Computed values

At the r²SCAN level, an In atom (neighbours O at 2.04, 2.05, 2.12, 2.22 and 2.30 Å; nearest metal Ga at 2.89 Å; 3.99 Å from the defect) at an O vacancy holding one H (charge 0; as H on metal; the missing O was bonded to 2 In and 1 Ga; nearest metals Ga at 1.8 Å, In at 2.0 Å, In at 3.0 Å, Zn at 3.1 Å and In at 3.8 Å) in low-density amorphous InGaZnO$_{4}$ (4.75 g/cm³) (remark: not checked against measurements; a learned potential made the glass; this method's Ga and In couplings were 30 to 70% too small in two measured radicals; the isotropic part lacks core polarization; this form is never the stable one in HSE06) shows a ¹¹⁵In hyperfine tensor average (A$_{xx}$ + A$_{yy}$ + A$_{zz}$)/3 of -23.7 MHz, a smallest-magnitude principal value of the ¹¹⁵In hyperfine tensor of -22.0 MHz, a ¹¹⁵In hyperfine coupling tensor principal component (intermediate in magnitude) of -24.2 MHz and a principal value of A(¹¹⁵In) with the largest magnitude of -24.9 MHz.

At the a mean-field microkinetic model on r2SCAN+rVV10//rev-vdW-DF2 (worse than guessing on published processes) level, thermal ALD of Mo on Mo(110) from Mo(CO)6, then HCOOH (doses: 10 Pa for 2 s then 100 Pa for 10 s, with 5 s purges) (remark: this model missed its lab check; the model has no sink for the precursor's carbon, so any that stays limits growth; saturation is unsure, as dense layers rebuild the surface; unlimited, CVD-like growth from an endless supply of gas, with solid C favoured) shows a net Mo growth per cycle at 200 °C of 9.1 atoms/nm² and a net Mo growth per cycle at 400 °C of 100000 atoms/nm².

At the transition-state theory on r2SCAN+rVV10 level, the reaction [C4H9S]* + Hf(MeCp)2Me(OMe) → Me* + [C4H9S]Hf(MeCp)2(OMe) (Hf(MeCp)2Me(OMe) = methoxo(methyl)bis(methylcyclopentadienyl)hafnium) at a full inhibitor layer of butanethiol (bound by BuSH + OH* → C4H9S* + H2O; 3.3 per nm²), less one molecule per cell, on OH-terminated amorphous HfO$_{2}$ (6.7 OH nm⁻²) (A = 1.19 nm², P = 10 Pa) (remark: not checked against measurements; one patch of a glass that a learned potential made; with estimated vibrations) shows a log10 of the frequency factor for reaction of the adsorbed molecule in s⁻¹ at 250 °C of 10.4 and a base-10 logarithm of the unimolecular rate constant from the adsorbed state in s⁻¹ at 250 °C of -2.9.

According to r2SCAN ΔSCF, an O atom (neighbours Ga at 1.93 Å (which has 5 O), In at 2.09 Å (5 O), In at 2.13 Å (4 O), In at 2.50 Å (7 O)) in amorphous InGaZnO_x (In/Ga/Zn molar ratio 10/1/1) (quenched, defect-free, sample ID 3) (remark: not checked against measurements; a learned potential made the glass) has an O 1s core-level binding energy shift relative to the O average in the defect-free film of 0.17 eV.

At the r2SCAN+rVV10 on r2SCAN geometries level, an Mg atom inserted into amorphous InGaZnO$_{4}$ (ε$_{F}$ = E$_{g}$/2, referenced to the VBM) (remark: not checked against measurements; a learned potential made the glass) shows an energetically favoured charge state of 2 e.

At the ωB97M-V//ωB97X-D3(BJ) level, the gas-phase dissociative electron attachment e⁻ + AlCl2(StBu) → AlCl2⁻ + StBu (remark: not checked against measurements) shows a thermodynamic threshold energy at 0 K of 1.47 eV.

According to r2SCAN+rVV10, the reaction Hf(NMe2)4 → C8H23HfN4* + H* (by C-H scission; Hf(NMe2)4 = tetrakis(dimethylamido)hafnium) at a full inhibitor layer of butanethiol (bound by BuSH → C4H9S* + ½ H2; 5.6 per nm²), less one molecule per cell, on bare Cu(110) (1.08 nm² cell) (remark: the inhibitors move aside, over an unknown barrier) has a C–H distance between the reacting atoms in the transition state of 1.99 angstrom, a H–Cu distance between the reacting atoms in the transition state of 1.68 angstrom and a C–Cu distance between the reacting atoms in the transition state of 3.39 angstrom.

According to rev-vdW-DF2, the elementary step AlH(CH$_{3}$)$_{2}$* → Al(CH$_{3}$)$_{2}$* + H* on the Al-terminated (001) surface of θ-phase CuAl$_{2}$ at a preadsorbed Cu coverage of 21.9 nm⁻² (1.46 nm² of surface per periodic cell) (remark: this method missed its lab check on clean surfaces' barriers; the surface itself rearranges; the layer rearranges into a lower form than its reference; an adsorbed state may be short-lived; the layer has a lower arrangement that the search missed; the barrier may be too high, as the path starts above the reactants' lowest state; counts from the reactant's rearranged layer; the layer is metastable; the products may have a lower form, or attract; the top lies below the separated reactants or products) has a reverse activation energy relative to the separately adsorbed products of -0.50 eV.

According to CCSD(T)//ωB97X-D3(BJ), the formation of the Pb(OH)$_{3}$⁺/OH⁻ ion pair in electron collisions with free Pb(OH)$_{4}$ molecules (remark: not checked against measurements) has a thermodynamic threshold energy at 0 K of 9.45 eV.

At the r2SCAN + harmonic transition-state theory level, an N dangling bond (backed by three Ga) near the interface of SiO2 on GaN(1-100) (0.8 Å into the GaN from interface 1, total charge 0, reaction: N• + H2 → N-H + H) (remark: one path at one site in one model; the products have a lower arrangement; only H's modes are counted; no tunnelling; not checked against measurements) shows a k$_{H}$/k$_{D}$ for the reverse reaction at 125 °C of 2.0 and a k$_{H}$/k$_{D}$ for the reverse reaction at 400 °C of 1.7.

At the rev-vdW-DF2//r2SCAN+rVV10 level, the reaction Zn* + 2 F* + 2 SiBr4(g) → Zn vacancy + ZnBr2(g) + 2 SiFBr3(g) at a top Zn atom (originally bonded to 5 F) on (110)-oriented ZnF$_{2}$ surface (simulation cell with a 1.65 nm² cross-section parallel to the surface) (remark: r2SCAN+rVV10 missed its lab check on which materials etch) shows a net reaction energy per atom removed of 0.60 eV.

According to r2SCAN-D4/SMD//B3LYP-D4 with no outer waters, the aqueous conversion of [WO(O2)2(OH)(H2O)]⁻ (distorted pentagonal bipyramidal, singlet, ligand bound by 4 O) to [WO(O2)2(OH)]⁻ (pentagonal pyramidal, singlet, ligand bound by 4 O) (balanced by liquid water; ligand, in any protonation state: peroxide) (remark: not checked against measurements) has a standard Gibbs energy difference (products − reactants) at 25 °C of 1.3 kJ mol⁻¹.

At the r2SCAN+rVV10 on r2SCAN geometries level, one impact of a neutral 50 eV Ar atom on Cl-covered Si$_{0.5}$Ge$_{0.5}$(100)(2×1) (two Cl per dimer, one on each atom) (incident along the normal, aimed at a point 0.1 Å from the middle of the widest gap between the top atoms, on a line that passes 1.85 Å from Ge 1.2 Å below the top and 0.23 Å from Ge 2.5 Å below the top, slab at 0 K, at the moment of the greatest force on the projectile) (remark: not checked against measurements; one trajectory, not a mean) shows a potential energy referenced to the undisturbed surface and a distant projectile of 34.01 eV.

At the PW6B95-D3(BJ)//ωB97X-D3(BJ) level, the gas-phase oxidative addition MoHCp(CO)2 + NH3 → MoH2(NH2)Cp(CO)2 (remark: the same calculation in ωB97M-V missed its lab check on activation energies) shows an enthalpy of activation at 298 K (singlet pathway, from separated reactants) of 28.1 kJ mol⁻¹.

At the ωB97X-D3(BJ) level, gaseous OMCTS⁺ (doublet, cation of: octamethylcyclotetrasiloxane) shows a lowest spin population on any one CH$_{3}$ group from Hirshfeld analysis of 0.00, a highest Hirshfeld spin population among the CH$_{3}$ groups of 0.65, a lowest integrated spin density on a single Si atom (Hirshfeld partitioning) of 0.00, a highest Hirshfeld-partitioned spin population at a single Si center of 0.13, a lowest integrated spin density on a single O atom (Hirshfeld partitioning) of 0.00 and a highest Hirshfeld-partitioned spin population at a single O center of 0.06.

According to vdW-DF2, CH$_{3}$F/TiN(100), clean surface (0.86 intact molecules per nm²) (remark: the program warned about an electronic state) has a shortest bond from adsorbate F to surface Ti of 2.41 angstrom.

According to optB88-vdW//rev-vdW-DF2, Al(CH$_{3}$)(ads) on W(110) (remark: the same calculation in rev-vdW-DF2 missed its lab check) has a ΔE$_{f}$ (vs. Al(s), CH$_{4}$(g), H$_{2}$(g)) of -0.87 eV.

According to ωB97M-V/SMD//B3LYP-D4, the breaking of the Ge-Si bond in a cluster model of SiGe, Ge(SiH$_{3}$)(OH)$_{2}$-SiH$_{3}$, on reaction with HF$_{2}$⁻ in the aqueous phase (1 further explicit water, etchant at 1 mol/L, associative path) (remark: this method missed its lab check; no saddle was found, so a constrained structure stands in for it; with so few waters the separated reactants lie too high, so the etchant seems too reactive) has a G(TS2) − G(separated reactants) for the Ge–Si bond-breaking step at 25 °C of 129.8 kJ mol⁻¹.

At the ωB97M-V//ωB97X-D3(BJ) level, electron-impact dissociative attachment of FeOF$_{2}$ gas forming FeOF and F⁻ (remark: not checked against measurements; the double hybrid and the other functionals disagree; a ground state's spin is unsure) shows a thermodynamic threshold energy at 0 K of 0.09 eV.

According to PBE0-D3(BJ)/SMD//B3LYP-D4, the reaction of aqueous HF$_{2}$⁻ with the arsenic-doped oxide model cluster SiF$_{3}$-OAs(OH)$_{2}$ that breaks the Si–O bond (microsolvated by 3 extra waters, 1 mol/L etchant, associative route) (remark: this method missed its lab check) has a reactant-complex free energy at 25 °C, referenced to the free reactants of 16.7 kJ mol⁻¹, a ΔG$_{TS1}$ referenced to the separate reactants (Si–O bond making and H transfer, T = 25 °C) of 21.8 kJ mol⁻¹, a G(first intermediate, adduct) − G(separated reactants) at 25 °C of 6.2 kJ mol⁻¹, a Gibbs free energy of TS2 (Si–F bond formation with H transfer) relative to the separated reactants at 25 °C of 34.5 kJ mol⁻¹, a relative Gibbs energy of the adduct INT2 (25 °C, separated reactants as zero) of -9.8 kJ mol⁻¹ and a free energy of the third transition state (Si-O bond breaking) with respect to the isolated reactants at 25 °C of 7.4 kJ mol⁻¹.

According to r2SCAN + SOC, orthorhombic Zr$_{3}$NiO (zirconium nickel oxide) (Cmcm) (r²SCAN meta-GGA geometry, axes labelled b, c, a from longest to shortest) has an average Fermi velocity of 3.49 ×10⁵ m/s.

At the HSE06-D3(BJ)//r2SCAN+rVV10 level, the reaction O-H* + RuO4 → O-RuO3(OH)* at a full inhibitor layer of acetic acid (bound by AcOH + OH* → C2H3O2* + H2O; 3.4 per nm²) on OH-terminated amorphous SiO$_{2}$ (4.1 OH nm⁻²) (cell footprint 1.45 nm²) (remark: not checked against measurements; one patch of a glass that a learned potential made; the slab has a lower form) shows a ΔE$_{TS}$ (vs. separated reactants) of 1.49 eV, a barrier height measured from the adsorbed state of 2.07 eV and an increase in TS energy caused by the inhibitor, relative to the uninhibited surface, each at its best site of 0.68 eV.

According to harmonic transition-state theory on optB88-vdW//rev-vdW-DF2, the reaction CoCp(CO)2* → Co(cyclo[CCHCHCHCH])(CO)2* + H* on Co(0001) (remark: the same calculation in rev-vdW-DF2 missed its lab check on barriers; a lower path, on which other bonds change too, may exist) has a log10 of the forward rate constant in s⁻¹ at 200 °C of 4.8, a log10 of the forward rate constant in s⁻¹ at 300 °C of 6.3, a log10 of the forward rate constant in s⁻¹ at 400 °C of 7.4, a log10 of the reverse rate coefficient in s⁻¹ per surface site at 300 °C, for unit coverages of the reacting species of 4.8 and a log₁₀ of the surface reaction probability per collision from the gas phase at 300 °C of 0.0.

According to HSE, a Si dangling bond (backed by three C) with Sb in place of the Si near the interface of SiO2 on the polar faces of 4H-SiC (0.8 Å into the 4H-SiC from interface 1, the Si face, (0001), of 4H-SiC against SiO2) (remark: one site in one model; this method missed its lab check) has a (+1/0) charge transition level above the VBM of 4H-SiC of 0.37 eV.